Calculated properties

Q: What does r2SCAN-L give for Nb4InC2O (P-6m2)?
A: The density of states within about 0.2 eV of the Fermi level is 0.406 states/eV per atom.